Computed values

We ran rev-vdW-DF2 on a single Sb-for-Al substitution in the terminating Al plane of NiAl(100) (remark: this method missed its lab check on pure metals; run without spin, though it may be magnetic; metastable, as the impurity lies lower away from the site) and found that its energy change on moving the impurity to this site from an equivalent site 5.7 Å below the surface is -2.35 eV.